{"formula": "diamond cubic elemental silicon", "sg": "Fd-3m", "case": "native silicon interstitial (Si_{i}), charge -1, spin 1/2, about C2v symmetry, nucleus: Si with 4 Si at 2.35 to 2.37 Å, 2.95 Å from the atom with the most spin, mean of 4 alike", "xc": "HSE06 hybrid DFT", "remark": "probably depends on the cell's size; sensitive to the k-mesh; the isotropic part lacks core polarization", "principal ²⁹Si hyperfine value (smallest in size) [MHz]": -91.5, "principal ²⁹Si hyperfine value (middle in size) [MHz]": -92.3, "principal ²⁹Si hyperfine value (largest in size) [MHz]": -98.9}